DFT results

Formula; Symmetry; Theory; Magnetic moment [μB per atom]
Cd2Zn3O5; C2; r2SCAN; 0.00
rhombohedral germanium(II) telluride; -; r2SCAN+rVV10; 0.00